DFT results

| Formula | Symmetry | System | Functional | Remark | Total energy with respect to the Pm configuration with 38% unlike-atom pairs [meV per atom] |
|---|---|---|---|---|---|
| ordered Mg₀.₂₅Zn₀.₇₅O | Pm | Pm order with 42% unlike pairs | rigid-ion Morse (force field) | - | -0.173 |
| GaAl3N4 | Cm | Cm order | LDA | doubtful: it includes the strain energy of another functional's geometry | 1.198 |
| ordered Ga₀.₇₅Al₀.₂₅N | Cm | - | GFN1-xTB (tight binding) | - | -4.436 |